Task: estimate the HSE result for an O vacancy with added SH near the interface of amorphous HfO2 on amorphous In2O3 (0.6 Å into the amorphous In2O3 from interface 1) (remark: one site in one model; the passivant doesn't stay bonded at the defect; its depth differs with its charge; this method missed its lab check).
Answer: a_iso (33S, atom with the most spin, q = +4) 36.0 MHz

Task: estimate the HSE result for an O vacancy with added S near the interface of amorphous HfO2 on amorphous SiO2 (1.2 Å into the amorphous HfO2 from interface 1) (remark: one site in one model; this method missed its lab check).
Answer: a_iso (33S, atom with the most spin, q = +3) 33.7 MHz